Calculated properties

formula & space group & system & theory & remark & result \\
\hline
GaAl$_3$P$_3$As & No. 8 & neutral Cu interstitial, 32-atom cell & r2SCAN meta-GGA & - & largest atomic shift in the host crystal 0.094 Å \\
GdCoSi3 & I4mm & (100) surface, 4.0 Å film & DFT (PBEsol) & - & vacuum work function 4.35 eV \\
IrGe$_4$ & No. 152 & Ta at the Ge position (site 2 of 3), 1 in 24 & DFT (PBEsol) & - & ΔE$_{sub}$ 0.92 eV \\
rhombohedral V$_2$O$_3$ & - & (10$\bar{1}$1) facet, 4.0 Å film & HSE06 hybrid DFT & - & magnetic moment per atom 0.40 μB/atom \\
HfSe$_3$ & No. 11 & Cr at the Hf position, 1 in 8 & DFT (PBEsol) & - & total magnetic moment per cell 2 μB; maximum local spin moment 2.856 μB \\
PbSnTeS & No. 47 & - & DFT (PBEsol) & - & elastic-constant Debye temperature T$_D$ 220.5 K \\
CaIr$_2$GaSi & No. 129 & (100) facet, 6.2 Å film & HSE06 hybrid DFT & - & vacuum work function 4.30 eV \\
Rh$_2$Ge & - & (100) thin film, about 11 Å thick, with Au for the outermost Rh & HSEsol & - & computed VBM–CBM gap 0.00 eV \\
Mn$_2$SiGe$_3$ & No. 38 & - & DFT (PBEsol) & not the ground state & average distance from Ge to its 10 nearest neighbors 2.590 Å \\
CaLa$_2$CoBi & No. 10 & - & r2SCAN+SOC & - & density of states N(E) averaged over approximately E$_F$ ± 0.4 eV 0.548 states/eV per atom \\
HfVCo4 & F-43m & Zr substituting for Hf, 1 in 4 & DFT-LDA & doubtful & total magnetic moment per cell 0.252 μB \\
RuCuZn2 & - & (110) film, about 8 Å thick, with Pd for the outermost Cu & DFT (PBEsol) & - & density of states N(E) averaged over approximately E$_F$ ± 0.2 eV 0.891 states/eV per atom \\
LiBaBO$_3$ & No. 14 & Ge at the B position, 1 in 8 & DFT (PBEsol) & - & computed max. energy gap near E$_F$ 2.323 eV; computed energy gap between occupied and unoccupied states 0.698 eV \\
TiAl & No. 51 & (010) facet, 5.8 Å film & AM05 & - & vacuum work function 3.56 eV \\
TaRuGe & P-6m2 & neutral Ru vacancy, 36-atom cell & DFT (PBEsol) & - & density of states N(E) averaged over approximately E$_F$ ± 0.4 eV 0.559 states/eV per atom \\
AgAl$_6$ & No. 166 & Li at the Ag position, 1 in 4 & HSE06 hybrid DFT & - & density of states N(E) averaged over approximately E$_F$ ± 0.4 eV 0.299 states/eV per atom \\
Cd$_2$Al$_7$GeAs$_8$S$_2$ & No. 8 & far pair & DFT (PBEsol) & - & maximum local spin moment 0.022 μB \\
FeCo$_5$Al$_6$ & No. 65 & (010) facet, 18.0 Å film & r2SCAN meta-GGA & - & density of states N(E) averaged over approximately E$_F$ ± 0.2 eV 0.388 states/eV per atom \\
MnSnSe$_4$ & No. 12 & 2D form, 2 layers & r2SCAN+rVV10 & doubtful: the average over energy may be far from the value at the Fermi level itself, and can even change the other way & density of states N(E) averaged over approximately E$_F$ ± 0.2 eV 0.173 states/eV per atom; spin polarization near E$_F$ 39.59 % \\
TiPdNiAu & - & (100) thin film, about 8 Å thick & TM & - & density of states N(E) averaged over approximately E$_F$ ± 0.2 eV 0.926 states/eV per atom \\
Mo$_2$Ru$_3$Ni & No. 156 & (11$\bar{2}$0) facet, 5.4 Å film & DFT (PBEsol) & - & surface energy 3.06 J m-2 \\
HfGeO$_4$ & No. 113 & - & rSCAN & - & harmonic average of the effective mass of holes over crystal directions 1.933 m₀ \\
La2Ir3CoSi4 & P-4m2 & neutral Si-on-Ir antisite (site 1 of 3), 30-atom cell & HSE06 hybrid DFT & - & density of states N(E) averaged over approximately E$_F$ ± 0.4 eV 0.287 states/eV per atom \\
MnFeGe & No. 62 & - & r2SCAN meta-GGA & - & density of states N(E) averaged over approximately E$_F$ ± 0.4 eV 0.364 states/eV per atom; spin polarization near E$_F$ -22.36 %; maximum local spin moment 3.281 μB \\
Ta$_2$CN & No. 187 & (11$\bar{2}$0) facet, 7.4 Å film & r2SCAN meta-GGA & - & density of states N(E) averaged over approximately E$_F$ ± 0.2 eV 0.502 states/eV per atom \\
Sr$_3$SiN$_3$ & No. 148 & - & MACE-MPA-0 (machine-learned potential) & - & second-order elastic constant C$_{44}$ 37.63 GPa; maximum zone-centre vibrational frequency of the computational cell 663.8 cm⁻¹; polycrystalline Poisson's ratio ν (Hill average) 0.223; longitudinal acoustic velocity (polycrystalline average) 5.081 km/s; transverse acoustic velocity v$_T$ in polycrystalline form 3.033 km/s; elastic-constant Debye temperature T$_D$ 379.1 K \\
TaTiCo$_4$Al$_{10}$ & No. 12 & - & HSE06 hybrid DFT & - & density of states N(E) averaged over approximately E$_F$ ± 0.4 eV 0.357 states/eV per atom \\
CuAl$_4$ & No. 166 & (10$\bar{1}$1) facet, 12.1 Å film & DFT (PBEsol) & - & surface energy 1.10 J m-2 \\
V$_2$MoCr & No. 225 & - & BLYP & - & density of states N(E) averaged over approximately E$_F$ ± 0.4 eV 0.944 states/eV per atom \\
Ba$_2$SrLu$_4$O$_9$ & No. 146 & - & r2SCAN meta-GGA & - & harmonic average of the effective mass of holes over crystal directions 1.164 m₀; mixing enthalpy with respect to R3 Ba$_3$Lu$_4$O$_9$ and R3 Sr$_3$Lu$_4$O$_9$ -11.02 meV/atom \\
RuAsSe & P21/c & Br substituting for Se, 1 in 12 & r2SCAN meta-GGA & - & computed max. energy gap near E$_F$ 0.231 eV; computed energy gap between occupied and unoccupied states 0.231 eV \\
V4W5 & I4/mmm & (100) surface, 9.2 Å film & r2SCAN meta-GGA & - & density of states N(E) averaged over approximately E$_F$ ± 0.2 eV 0.840 states/eV per atom; spin polarization near E$_F$ 27.99 %; maximum local spin moment 1.822 μB \\